Calculated properties

Calculations on the product complex of the gas-phase protolysis Pt(CH3)3Cp + HCOOH → Pt(HCOO)(CH3)3 + CpH (singlet) with ωB97X-D3(BJ) yield a ΔS(298 K, 1 bar) relative to separated reactants of -185.3 J/(mol K) and a Hirshfeld partial charge summed over the first reactant's atoms of 0.32 e.
Calculations on the reactant complex of the gas-phase abstraction Al(CH3CH(CH3)O)(CH3)2 + O → Al(CH3C(CH3)O)(CH3)2 + OH (triplet) with ωB97X-D3(BJ) yield a ΔS(298 K, 1 bar) relative to separated reactants of -122.0 J/(mol K), an additional inter-reactant Al–O bond distance of 1.76 angstrom, a Mayer bond order of the additional Al–O bond between the two reactants of 1.06, a Hirshfeld partial charge summed over the first reactant's atoms of 0.30 e and a fragment spin population of reactant 1 of 1.04.
With ωB97X-D3(BJ), we obtain for the post-reaction complex of the ligand exchange ZrF4 + TiCl4 → ZrClF3 + TiCl3F in the gas phase (singlet) a ΔS(298 K, 1 bar) relative to separated reactants of -142.7 J/(mol K), an additional inter-reactant F–Ti bond distance of 2.13 angstrom, a Mayer bond order of the additional F–Ti bond between the two reactants of 0.31 and a Hirshfeld partial charge summed over the first reactant's atoms of -0.02 e.
With ωB97X-D3(BJ), we obtain for the post-reaction complex of the gas-phase protolysis Hf(N(CH3)2)4 + HI → Hf(N(CH3)2)3I + HN(CH3)2 (singlet) a ΔS(298 K, 1 bar) relative to separated reactants of -165.6 J/(mol K) and a Hirshfeld partial charge summed over the first reactant's atoms of 0.14 e.
With ωB97X-D3(BJ), we obtain for the reactant-complex minimum on the gas-phase potential energy surface for the protolysis PtF6 + (CH3)2NNH2 → Pt(CH3N(CH3)NH)F5 + HF (triplet) a ΔS(298 K, 1 bar) relative to separated reactants of -127.4 J/(mol K), a Hirshfeld partial charge summed over the first reactant's atoms of -0.69 e and a fragment spin population of reactant 1 of 1.01.
Calculations on the product complex of the gas-phase ligand exchange Ru(acac)2(CO)2 + AlH3 → RuH(acac)(CO)2 + AlH2(acac) (singlet; acac: acetylacetonate) with ωB97X-D3(BJ) yield a ΔS(298 K, 1 bar) relative to separated reactants of -158.3 J/(mol K), an additional inter-reactant Ru–Al bond distance of 2.73 angstrom, a Mayer bond order of the additional Ru–Al bond between the two reactants of 0.31, an additional inter-reactant Ru–H bond distance of 1.77 angstrom, a Mayer bond order of the additional Ru–H bond between the two reactants of 0.46 and an additional inter-reactant O–Al bond distance of 2.00 angstrom.
Calculations on a reaction intermediate of WHCl5 + BH3 → WH2Cl4 + BH2Cl (ligand exchange, gas phase) (singlet, with both the old and the new bonds) with ωB97X-D3(BJ) yield a ΔS(298 K, 1 bar) relative to separated reactants of -165.6 J/(mol K), an additional inter-reactant W–B bond distance of 2.60 angstrom, a Mayer bond order of the additional W–B bond between the two reactants of 0.27 and a Hirshfeld partial charge summed over the first reactant's atoms of 0.12 e.
With ωB97X-D3(BJ), we obtain for the reactant complex of the gas-phase silylation NiCl2 + SiH2Cl2 → Ni(SiHCl2)Cl + HCl (triplet) a ΔS(298 K, 1 bar) relative to separated reactants of -133.9 J/(mol K), an additional inter-reactant Ni–Cl bond distance of 2.39 angstrom, a Mayer bond order of the additional Ni–Cl bond between the two reactants of 0.41, a Hirshfeld partial charge summed over the first reactant's atoms of -0.16 e and a fragment spin population of reactant 1 of 1.94.
Calculations on the reactant complex of the gas-phase ligand exchange Rh(Me-amd)(CO)2 + Zn(C2H5)2 → Rh(C2H5)(CO)2 + Zn(Me-amd)(C2H5) (singlet; Me-amd: N,N'-dimethylacetamidinate) with ωB97X-D3(BJ) yield a ΔS(298 K, 1 bar) relative to separated reactants of -188.0 J/(mol K) and a Hirshfeld partial charge summed over the first reactant's atoms of 0.21 e.
With ωB97X-D3(BJ), we obtain for the post-reaction complex of the ligand exchange W(CH3)2F4 + Al(CH3)3 → W(CH3)3F3 + Al(CH3)2F in the gas phase (singlet) a ΔS(298 K, 1 bar) relative to separated reactants of -211.5 J/(mol K), an additional inter-reactant F–Al bond distance of 1.81 angstrom, a Mayer bond order of the additional F–Al bond between the two reactants of 0.58 and a Hirshfeld partial charge summed over the first reactant's atoms of -0.01 e.
With ωB97X-D3(BJ), we obtain for the product complex of the gas-phase silylation MoH2(EtCp)2 + SiH4 → MoH2(EtCp)(SiH3) + EtCpH (singlet; EtCpH: 1-ethylcyclopentadiene) a ΔS(298 K, 1 bar) relative to separated reactants of -163.2 J/(mol K), an additional inter-reactant C–Si bond distance of 2.70 angstrom, a Mayer bond order of the additional C–Si bond between the two reactants of 0.17, an additional inter-reactant H–Si bond distance of 1.98 angstrom, a Mayer bond order of the additional H–Si bond between the two reactants of 0.22 and a Hirshfeld partial charge summed over the first reactant's atoms of 0.14 e.
With ωB97X-D3(BJ), we obtain for the reactant complex of the gas-phase abstraction Ru(cod)(CO)3 + OH → Ru(cyclo[CH2CH2CHCHCH2CHCHCH])(CO)3 + H2O (doublet; cod: 1,5-cyclooctadiene) a ΔS(298 K, 1 bar) relative to separated reactants of -117.0 J/(mol K), an additional inter-reactant Ru–O bond distance of 2.04 angstrom, a Mayer bond order of the additional Ru–O bond between the two reactants of 0.76, a Hirshfeld partial charge summed over the first reactant's atoms of 0.31 e and a fragment spin population of reactant 1 of 0.97.